DFT results

Y-substituted wurtzite GaN (33.3% cation-site substitution), σ = 0, Ga<sub>32</sub>Y<sub>16</sub>N<sub>48</sub> SQS (one configuration), homogeneous P reversal, wurtzite → h-BN-like → inverted wurtzite by LDA (remark: not checked against measurements) -> switching barrier E<sub>b</sub> 233.3 meV per formula unit, reaction energy of polarization switching, E<sub>final</sub> − E<sub>initial</sub>, without dopant rearrangement 0.1 meV per formula unit
SiO<sub>2</sub> on polar GaN surfaces, Ga atom (bonded to 4 N at 1.94 to 1.97 Å; 3.0 Å from the defect's centre; 5.9 Å into the GaN from the interface at the Ga face (0001) of GaN) at interstitial H (charge +1; 4.7 Å into the GaN from the interface at the Ga face (0001) of GaN) in a stack by PBEsol ΔSCF on HSE06 geometries (remark: atoms' shifts narrowly missed their lab check; one small model of the interface) -> ΔBE(Ga 2p) vs. the interior average of defect-free GaN 0.36 eV, Ga 2p ΔBE (initial-state part, ref. mean BE inside GaN without the defect) 0.38 eV, core-hole screening term in the gallium 2p photoemission shift from the mean line inside the GaN before the defect is introduced -0.02 eV
gas-phase dissociative electron attachment e⁻ + AlCl(NMe2) → Al(NMe2) + Cl⁻ by ωB97M-V//ωB97X-D3(BJ) (remark: not checked against measurements) -> thermodynamic energy threshold E<sub>thr</sub> at 0 K -0.40 eV
amorphous ternary oxide containing gallium and zinc in a mole ratio of 5 to 1, O atom (bonded to 3 Ga; 2.13 Å from the defect) at an O vacancy (charge +2; the missing O was bonded to 4 Ga; nearest metals Ga at 1.9 Å, Ga at 2.1 Å, Ga at 2.2 Å, Ga at 2.4 Å and Ga at 3.6 Å) by HSE06 on r2SCAN geometries (remark: such values missed their lab check; a learned potential made the glass) -> ¹⁷O quadrupolar coupling constant C_Q 7.60 MHz
gaseous Ni(EtCp)2, name: bis(ethylcyclopentadienyl)nickel by ωB97X-D3(BJ) -> length of the shortest bond between central Ni and ligand C 2.186 Å, largest Ni–C separation between centre and ligand 2.201 Å, EtCp-Ni-EtCp angle 179 degrees
gas-phase DEA reaction HONO + e⁻ → N(OH) + O⁻, parent molecule: nitrous acid by ωB97M-V//ωB97X-D3(BJ) (remark: not checked against measurements) -> thermodynamic energy threshold E<sub>thr</sub> at 0 K 4.02 eV
polar orthorhombic Hf<sub>0.5</sub>Zr<sub>0.5</sub>O<sub>2</sub> (space group 29) with cation-site Y at 18.8% and compensating O vacancies on 4.69% of the O sublattice, mechanically free, single Hf<sub>13</sub>Zr<sub>13</sub>Y<sub>6</sub>O<sub>61</sub> SQS, monodomain, long axis as 1, polarization as 3, sign of P taken from the fluorite reference by HSE06 (remark: not checked against measurements; the polar phase is strongly distorted; a more distorted form of the stress-free polar phase is lower; functionals disagree widely) -> e<sub>33</sub> -0.50 C/m²
Mo(CO)<sub>2</sub>* dissociation into Mo(CO)* and CO* on N-precovered Mo(321) (10.8 N/nm²), simulation cell of 1.11 nm² in the surface plane by RPBE//rev-vdW-DF2 (remark: the surface itself rearranges; the layer rearranges into a higher form than its reference, and a lower one may exist; the layer has a lower arrangement that the search missed; the search may have missed a lower arrangement of the layer; only an estimate, as no saddle converged) -> reaction barrier measured from the adsorbed reactant 1.01 eV
Ir1 Nb1 [Pmma] by LAK (remark: not checked against measurements; the lattice has imaginary phonons at 295 K in one or more functionals) -> ρλ along the a axis at constant λ 11.0 ×10⁻¹⁶ Ω m², (ρ₀λ)_b, constant mean free path 6.62 ×10⁻¹⁶ Ω m², c-axis ρ₀λ figure of merit in the constant-mean-free-path approximation 8.89 ×10⁻¹⁶ Ω m², orientation-averaged ρ₀λ figure of merit in the constant-mean-free-path approximation 8.46 ×10⁻¹⁶ Ω m²
the gas-phase reaction TiCl4(py) → TiCl4 + pyridine, py: pyridine by ωB97M-V//PBE0-D3(BJ) (remark: not checked against measurements) -> BDE_298 62.3 kJ mol⁻¹, Gibbs free energy of reaction at 298 K and 1 bar 16 kJ mol⁻¹, Gibbs free energy of reaction at 500 K and 1 bar -17 kJ mol⁻¹, Gibbs free energy of reaction at 700 K and 1 bar -50 kJ mol⁻¹
Cu<sub>2</sub>O(100) with 5.6 bridging OH/nm² (model of native copper oxide), reaction Si(nPr)(OMe)3 → Si(nPr)(OMe)2* + OMe* (Si(nPr)(OMe)3 = trimethoxy(propyl)silane), lateral cell area: 1.43 nm² by rev-vdW-DF2//r2SCAN+rVV10 (remark: not checked against measurements; a product has no bond to the surface, and might desorb) -> adsorbed-product state energy with respect to the isolated reactants (with annealing of the surface) -1.02 eV
pristine W(110), reaction MoOCl4 → MoOCl3* + Cl* at a full inhibitor layer of 3-hexyne (bound by hexyne → C6H9* + ½ H2; 3.4 per nm²), less one molecule per cell,, 1.48 nm² supercell, gas pressure 10 Pa by transition-state theory on rev-vdW-DF2//r2SCAN+rVV10 (remark: not checked against measurements; from a constrained structure, not a true saddle; with estimated vibrations) -> log10 of the reaction probability at 400 °C 0.0
silyl-transfer reaction RhCl(CO)<sub>2</sub> + Si<sub>2</sub>H<sub>6</sub> → Rh(SiH<sub>3</sub>)(CO)<sub>2</sub> + SiH<sub>3</sub>Cl in the gas phase by ωB97X-D3(BJ) -> newly formed Rh–Si bond distance in product 1 2.29 Å, Rh-Si Mayer BO (bond formed, product 1) 1.06, Hirshfeld partial charge on the Rh atom of the first product 0.07 e, length of the newly formed Si–Cl bond in the second product 2.05 Å, Mayer bond index for the Si-Cl bond formed in the second product 1.13, Si Hirshfeld charge (product 2) 0.34 e
Si(100)-(2×1):H with H–Si–Si–H dimers, C atom (in C8H11O2Si; bonded to H and 2 C; one of 5 alike) of the adsorbed product of the step Si-H* + SiPh(OMe)3 → Si-SiPh(OMe)2* + MeOH, adsorption density 0.85 nm⁻² by r2SCAN on r2SCAN+rVV10 geometries (remark: the product may have lower forms) -> atoms-in-molecules (AIM) charge on C in the ground state 0.00 e, max–min spread in initial-state C 1s chemical shifts among like atoms 0.06 eV
clean Si0.75Ge0.25(001)-2×1, band of the antisymmetric deformation of SiH3 bonded to Si (2 modes per cell) at the reacting site after the step SiH4(g) → SiH3* + H* (at the two atoms of one dimer (bare Si and bare Si)), lateral cell size 2.4 nm² by rev-vdW-DF2 (remark: not checked against measurements; the product may have lower forms) -> per-cell infrared absorption intensity for light polarized normal to the surface 4.5 km/mol
β-Si3N4 [P63/m], C on N's site next to interstitial H, charge -1, spin 1/2, on the N site with 3 Si at a mean 1.74 Å, about Cs symmetry by HSE06 (remark: this charge is never the stable one) -> total carbon spin population 0.02 electrons, total hydrogen spin population 0.01 electrons, total nitrogen spin population 0.35 electrons, total silicon spin population 0.62 electrons
polar Pca2₁ phase of ZrO<sub>2</sub> with 6.25 cat.% Sn, fully relaxed Zr<sub>30</sub>Sn<sub>2</sub>O<sub>64</sub> supercell, one special quasi-random structure by PBEsol (remark: not checked against measurements) -> a lattice parameter 5.263 Å, b lattice parameter 5.048 Å, c-axis lattice parameter 5.073 Å
SiCO glass without hydrogen (carbon content 9 at.%, represented by Si<sub>42</sub>C<sub>10</sub>O<sub>64</sub>), reaction Si-O + NH3 → Si-NH2 + H-O of one molecule with one Si-O bond, at a typical Si–O–Si linkage of 129°, breaking bond 1.61 Å, target Si bonded to 4 O, leaving O to 2 Si by r2SCAN+rVV10 (remark: the glass is a bond-switching model; the attacked bond doesn't fully break) -> ΔZPE‡ relative to the separated gas molecule and glass host 0.01 eV, ZPVE contribution to the reaction energy ΔE<sub>r</sub> (w.r.t. the gas-phase reactant and guest-free glass) 0.10 eV
an adlayer of NO on Co/Si-terminated CoSi(100), 1.17 nm² cell by r2SCAN+rVV10//rev-vdW-DF2 (remark: not checked against measurements; a forced packing, past saturation; the slab's lower magnetic state isn't used) -> average adsorption energy per adsorbate at a coverage of 15.4 nm⁻² (negative if bound) -1.16 eV
monoclinic zirconia [P2<sub>1</sub>/c], H interstitial adjacent to a N atom occupying an O lattice site, charge -1, spin 1/2, on the O site with 3 Zr at a mean 2.09 Å, about C1 symmetry, nucleus: Zr with 7 O at 2.09 to 2.27 Å, 3.3 Å from the atom with the most spin by HSE06 (remark: hardly checked against measurements for such a metal; this charge is never the stable one; much of the isotropic part may be the PAW potential's error; the isotropic part is numerically unsure by about 3 MHz; the orbital term is left out, and may be large; the isotropic part lacks core polarization) -> ⁹¹Zr principal hyperfine coupling constant of smallest magnitude 18.7 MHz, intermediate-magnitude principal value of the ⁹¹Zr hyperfine tensor 36.8 MHz, ⁹¹Zr hyperfine interaction tensor eigenvalue of greatest magnitude 40.3 MHz
ceria (CeO2) [Fm-3m], W on Ce's site by HSE06 (remark: a further charge may be stable) -> highest thermodynamically stable charge state 2 e, lower end of the stable charge-state range 0.00 e
In-Ga-Zn oxide (amorphous, 2:1:2 metal atomic ratio), O atom (bonded to 2 In, 1 Ga and 1 Zn; 3.44 Å from the defect) at an O vacancy holding two H (charge 0; as two H on metals; the missing O was bonded to 2 In and 2 Zn; nearest metals In at 2.2 Å, In at 2.2 Å, Zn at 2.6 Å, Zn at 3.1 Å and In at 3.7 Å) by HSE06 on r2SCAN geometries (remark: such values missed their lab check; a learned potential made the glass) -> ¹⁷O quadrupolar coupling constant C_Q 1.17 MHz
T-phase (P42/nmc) Hf<sub>0.5</sub>Zr<sub>0.5</sub>O<sub>2</sub> (110) film with 4 layers of metal ions and vacuum on both sides, top and bottom each with 2 replacement(s) of one O by 2 F per 26 Å² cell, alternating atomic layers of Hf and Zr, (hkl) in the 3.6 × 3.6 × 5.2 Å setting by PBEsol on r2SCAN+rVV10 geometries (remark: not checked against measurements; the film left that phase as it relaxed, and what it became depends on the search; the bare film was held to its symmetry) -> oxygen-to-fluorine substitution energy of the bare film per O replaced by 2 F (reactant HF, byproduct H<sub>2</sub>O, negative if favorable) -2.890 eV
Pt1 Sn4 [Ccce], crystal structure from r2SCAN, cell edges c, a, b in order of increasing length by r2SCAN + SOC -> average Fermi velocity 6.63 ×10⁵ m/s
the Σ9 (111)/(-1-15)[1-10] asymmetric tilt grain boundary in fcc Al by PBEsol (remark: not checked against measurements) -> ideal work of separation 1.66 J m⁻²
zinc-blende SiGe [F-43m], B on Si's site, an ordered alloy, charge -1 by r2SCAN (remark: such values missed their lab check; metastable, as the same atoms form a lower defect; one k-point can split like atoms by about 0.3 eV) -> initial-state E<sub>B</sub>(defective) − E<sub>B</sub>(pristine) for Ge 2p, averaged over 4 atoms 2.1 Å from the defect center -0.34 eV
amorphous SiO2 with 4.1 OH per nm², reaction [C2H3O2]* + WF6 → F* + [C2H3O2]WF5 at a full inhibitor layer of acetic acid (bound by AcOH + OH* → C2H3O2* + H2O; 3.4 per nm²), 1.45 nm² cell by rev-vdW-DF2//r2SCAN+rVV10 (remark: not checked against measurements; an unconfirmed saddle; one patch of a glass that a learned potential made; the slab has a lower form) -> TS energy relative to separated reactants 1.16 eV, activation barrier from the adsorbed state 1.48 eV
gas-phase reaction MeCpH → MeCp + H, MeCpH: 1-methylcyclopentadiene by r2SCAN-D4//PBE0-D3(BJ) -> heat of reaction, ΔH, at 298 K 316.8 kJ mol⁻¹
Ag at the Σ9 (111)/(-1-15)[1-10] asymmetric tilt grain boundary in fcc Cu, substituting for Cu 1.4 Å from the boundary plane, one solute atom per 1.00 nm² by r2SCAN (remark: this method missed its lab check) -> solute binding energy relative to a substitutional site in bulk Cu, negative if bound -0.30 eV
aluminum nitride, N monovacancy adjacent to a S atom occupying a N lattice site, charge 0, atom: Al with 2 N at 1.89 to 1.90 Å, 1 S at 2.31 Å and 1 Al at 2.54 Å, 1.7 Å from the defect by PBEsol ΔSCF on r2SCAN geometries (remark: such values missed their lab check, which had only other elements) -> Al 2p core-level shift (CLS) referenced to the ideal bulk crystal -0.75 eV
an As dangling bond (backed by one As, one Ga and one In) near the interface of Al2O3 on As-terminated In0.5Ga0.5As(001), 1.4 Å into the In0.5Ga0.5As from interface 2, the lower As-terminated (001) face of In0.5Ga0.5As against Al2O3, total charge 0, reaction: As• + NH3 → As-NH2 + H by HSE06 (remark: one path at one site in one model; the bonds that change differ from those named; the released atom ends up bonded, not free; the products have a lower arrangement; not checked against measurements) -> energy of the reaction-path end point relative to the neutral dangling bond and NH<sub>3</sub> at infinite separation -0.28 eV
In-Ga-Zn oxide (amorphous, 2:2:1 metal atomic ratio), Ga atom (bonded to 4 O; 3.22 Å from the defect) at interstitial H (charge +1; as a hydroxyl; nearest metals In at 2.6 Å, In at 2.8 Å, In at 2.9 Å, In at 3.0 Å and Ga at 3.1 Å) by r2SCAN (remark: not checked against measurements; a learned potential made the glass; without the cell's charged background, about 0.2 eV higher per unit of positive charge; with the core hole its sign may differ) -> initial-state chemical shift of the Ga 1s binding energy from its mean in the defect-free film 0.01 eV, Ga 1s binding energy shift in the initial-state approximation, relative to the same atom without the defect 0.16 eV